When the reaction HfCp(NMe2)3 → C11H22HfN3* + H* (by C-H scission; HfCp(NMe2)3 = (cyclopentadienyl)tris(dimethylamido)hafnium) at a full inhibitor layer of methanethiol (bound by MeSH → CH3S* + ½ H2; 8.1 per nm²) on W (110), bare (1.48 nm² cell) is calculated with optB88-vdW//r²SCAN+rVV10 (remark: not checked against measurements), the transition-state energy relative to the separated reactants is 2.99 eV, the reaction barrier from the adsorbed state is 3.89 eV and the shift of the transition-state energy by the inhibitor, inhibited less uninhibited surface, each at its best site is 5.51 eV.
We ran HSE06 on r²SCAN geometries on Be_Zn at the PSF on the (11-20) plane in ZnO (zinc(II) oxide) [P63mc] (with a shift of 1/2[1-101], charge 0) (remark: not checked against measurements) and found that its ΔE_seg (site adjacent to the fault plane, nearest position, negative = segregation favored) is 0.031 eV and its E_seg at the most stable site near the fault, negative for binding is -0.105 eV.
We ran ωB97M-V//ωB97X-D3(BJ) on the gas-phase dissociation TaF5(thf) → TaF5 + THF (thf: tetrahydrofuran) (remark: not checked against measurements) and found that its bond dissociation energy (BDE) at 0 K is 1.33 eV.
When an adlayer of hfac on Cu(111) (1.41 nm² cell, hfac: hexafluoroacetylacetonate) is calculated with rev-vdW-DF2 (remark: not checked against measurements; lies above a mixture of thinner and denser layers in rev-vdW-DF2), the average formation energy per adsorbate at a coverage of 1.4 nm⁻², relative to gas-phase H2O, CH4, HF and H2 is 9.27 eV.
We ran ωB97X-D3(BJ) on an intermediate of the gas-phase ligand exchange TiBr4 + BCl3 → TiBr3Cl + BBrCl2 (singlet, with both the old and the new bonds) and found that its r_Ti–Br (bond cleaved in the reaction) is 2.54 Å, its Ti-Br Mayer bond order (bond broken by the reaction) is 0.71, its r_B–Cl (bond cleaved in the reaction) is 1.92 Å, its B-Cl Mayer bond order (bond broken by the reaction) is 0.84, its r(Ti–Cl) for the bond made in the reaction is 2.47 Å and its Ti-Cl Mayer bond order (bond formed by the reaction) is 0.61.
When one Y atom on a suspended graphene membrane with a four-atom pore made by removing one C and the three atoms bonded to it is calculated with r²SCAN+rVV10 (remark: not checked against measurements; leaving the opening costs more), the penetration barrier through the sheet from the most stable site is 1.04 eV.
When an In atom (bonded to 6 O; 2.65 Å from the defect) at interstitial H (charge +1; as a hydroxyl; nearest metals In at 2.6 Å, In at 2.7 Å, Ga at 2.9 Å, In at 3.0 Å and Ga at 3.1 Å) in amorphous 3:1:2 indium-gallium-zinc oxide is calculated with DFT (r2SCAN) (remark: such values missed their lab check, which had only other elements; a learned potential made the glass), the C_Q (e²qQ/h) of ¹¹⁵In is -95 MHz and the asymmetry parameter η of the electric field gradient tensor is 0.39.
When Cd on In's site in zinc-blende InAs [F-43m] (with the pure elements as reservoirs) is calculated with hybrid DFT (HSE06) (remark: not checked against measurements), the formation energy (EF = Eg/2) is 0.96 eV, the energetically most favorable charge state, Fermi level halfway between VBM and CBM is -1 e and the E_form at the VBM (q = -1) is 1.17 eV.
When CCN(ads) → CN(ads) + C(ads) on Ir(111) is calculated with harmonic transition-state theory on rev-vdW-DF2 (remark: this method missed its lab check on barriers), the lg(k_fwd/s⁻¹) at 200 °C is 0.3, the lg(k_fwd/s⁻¹) at 300 °C is 2.5, the lg(k_fwd/s⁻¹) at 400 °C is 4.0 and the base-10 logarithm of the per-site reverse rate constant in s⁻¹ at 300 °C and unit coverages is 3.8.
We ran DFT (r2SCAN) on an O atom (bonded to 2 In, 1 Ga and 1 Zn; 3.16 Å from the defect) at interstitial H (charge -1; as H on metal; nearest metals In at 1.9 Å, Zn at 1.9 Å, Zn at 2.5 Å, In at 3.2 Å and In at 3.3 Å) in a-InGaZnO4 (cooling rate 3 K/ps) (remark: not checked against measurements; a learned potential made the glass; usually not the lowest form at this charge; includes a lasting rearrangement of the glass; without the cell's charged background, about 0.2 eV higher per unit of positive charge; with the core hole its sign may differ) and found that its initial-state ΔBE(O 1s) vs. the O mean in the defect-free film is 0.21 eV and its O 1s BE shift (initial state only, same atom, defective minus pristine) is -0.01 eV.
We ran r²SCAN-D4//PBE0-D3(BJ) on the gas-phase reaction CH2CCO → CH2C + CO (remark: not checked against measurements) and found that its reaction enthalpy at 298 K is 234.6 kJ/mol.
We ran DD-r²SCAN on As on Si's site next to interstitial O in alpha-quartz SiO2 [P3221] (in its lowest form at each charge) (remark: not checked against measurements) and found that its relaxation volume in charge state +1 with the Fermi level at the valence band maximum is 10.7 Å^3, its Ω_rel for q = +1 with EF at the conduction-band minimum is 31.3 Å^3, its sensitivity of the defect formation energy to biaxial tensile strain in the (001) plane, charge state +1, electron chemical potential at the VBM is -5 meV/%, its strain derivative of the defect formation energy for uniaxial stress along [100] (tensile strain positive), charge state +1, EF at the VBM, minimum over defect orientations is -7 meV/% and its max. dE_f/dε over orientations (uniaxial stress ∥ [100], tensile ε > 0, q = +1, EF = E_VBM) is 1 meV/%.
We ran RPBE on Cu2Sb (dicopper antimonide) [P4/nmm] (remark: not checked against measurements) and found that its resistivity–mean free path product for transport along a, constant-λ approximation is 11.1 ×10⁻¹⁶ Ω m², its ρ₀λ product along c (constant mean free path approximation) is 12.8 ×10⁻¹⁶ Ω m² and its directionally averaged resistivity–mean free path product, constant-λ approximation is 11.6 ×10⁻¹⁶ Ω m².
When the etch step (*N)3Si(NH2) + H2O(g) → (*N)2Si(NH2)(OH) + *NH (H2O breaking the Si-N back bond) on Si3N4 (amorphous, surface NH2: 4.3 nm⁻², surface NH: 4.3 nm⁻²) (at the Si that starts bonded to N at 1.72, N at 1.75, N at 1.77 and N at 1.77 Å, whose 1.77 Å bond breaks, 1.16 nm² cell) is calculated with r²SCAN+rVV10 (remark: its edge-sharing tetrahedra may be unusually reactive; one patch of a glass that a learned potential made; one site of one small amorphous model; the surface is metastable, as it has a lower form), the vibrational zero-point correction to the product energy with respect to the infinitely separated reactants is 0.15 eV.
We ran LAK on r²SCAN geometries on an In atom (bonded to 4 O; to 5 O without the defect; 1.59 Å from the defect) at an O vacancy holding one H (charge -1; as H on metal; the missing O was bonded to 1 In, 1 Ga and 2 Zn; nearest metals Zn at 1.6 Å, In at 1.6 Å, Zn at 2.1 Å, Zn at 2.4 Å and Ga at 2.9 Å) in amorphous In-Ga-Zn oxide (In:Ga:Zn = 1:1:4) (remark: such values missed their lab check, which had only other elements; a learned potential made the glass; it may ionize in a larger cell; metals trap two of the electrons, and in HSE06 such forms are almost never as stable as charge +1; the sign means little, as η is near 1) and found that its C_Q (e²qQ/h) of ¹¹⁵In is 207 MHz.
We ran ωB97M-V//ωB97X-D3(BJ) on the gas-phase protolysis TaCl5 + HN(CH3)2 → Ta(N(CH3)2)Cl4 + HCl (remark: this method missed its lab check on activation energies) and found that its singlet TS enthalpy relative to isolated reactants (T = 298 K) is 32.5 kJ/mol.
We ran ωB97M-V//ωB97X-D3(BJ) on MoF5⁻ formation by electron attachment to gas-phase MoF6 with loss of a neutral fluorine atom (remark: not checked against measurements) and found that its thermochemical threshold at 0 K is 0.19 eV.
We ran hybrid DFT (HSE06) on the V_Si-V_C complex in 4H-carborundum (4H polytype, charge 0, spin 1, on the hexagonal site of Si and the quasi-cubic site of C, about Cs symmetry, nucleus: Si with 4 C at 1.83 to 1.91 Å, 1.83 Å from the atom with the most spin, mean of 2 alike, the highest in isotropic coupling's size of 3 such) (remark: the ground state is unsure; the isotropic part lacks core polarization) and found that its ²⁹Si isotropic hyperfine coupling constant is 12.5 MHz and its anisotropic HF interaction constant b for ²⁹Si (defined by A∥ = a + 2b) is -0.32 MHz.
When the gas-phase dissociation CF3CH=CHF⁺ → CF3CCHF⁺ (rearranged) + H (parent molecule: (E)-1,3,3,3-tetrafluoropropene) is calculated with ωB97M-V//ωB97X-D3(BJ) (remark: not checked against measurements), the dissociation energy D_0 is 1.98 eV.
When an O vacancy in a stack of amorphous HfO2 between Ru(0001) electrodes (7.3 Å from the electrode's outer plane at interface 2, in the amorphous HfO2, at a site bonded to 4 Hf, 10.5×10¹³ per cm²) is calculated with LAK (remark: one site in one model; includes another atom's leaving its site), the charge state at the electrode Fermi level is 2 e and the number of electrons donated to the metal gate by the defect, Bader partitioning is 0.81.
When Ag on Si's site in diamond cubic Si [Fd-3m] (charge -1, spin 1, about C3v symmetry, nucleus: Si with 3 Si at 2.32 to 2.35 Å and 1 Ag at 2.46 Å, 2.46 Å from the atom with the most spin, mean of 3 alike) is calculated with DD-PBE0 on HSE06 geometries (remark: the ground state is unsure), the Voronoi spin population of the atom is 0.269 electrons.
We ran TASK on an O vacancy near the interface of La-doped HfO2/SiO2 on Si(001) (0.2 Å into the amorphous HfO2 from interface 2, the first interface of SiO2 with HfO2) (remark: one site in one model; a metastable level in HSE06; the same calculation in HSE06 missed its lab check) and found that its thermodynamic transition level ε(+1/0) relative to the Si valence band maximum is 0.46 eV.
When the reaction Ni(EtCp)2* → Ni(cyclo[C(CHCH3)CHCHCHCH])(EtCp)* + H* on Al/Ni-terminated NiAl(110) precovered with 12.2 Al per nm² (1.64 nm² cell) is calculated with harmonic transition-state theory on r²SCAN+rVV10//rev-vdW-DF2 (remark: the same calculation in rev-vdW-DF2 missed its lab check on clean surfaces' barriers; may be too fast, as any rise to the separated fragments isn't counted), the lg(k_fwd/s⁻¹) at 200 °C is 3.2, the lg(k_fwd/s⁻¹) at 300 °C is 4.9, the lg(k_fwd/s⁻¹) at 400 °C is 6.1 and the common logarithm of the reaction probability per molecule striking the surface from the gas at 300 °C is -3.3.
We ran ωB97M-V//ωB97X-D3(BJ) on the gas-phase electron-impact dissociative ionization e + WH2Cl3 → WH2Cl2⁺ + Cl + 2e (remark: not checked against measurements; a structure keeps a stray imaginary mode) and found that its thermochemical threshold at 0 K is 11.72 eV.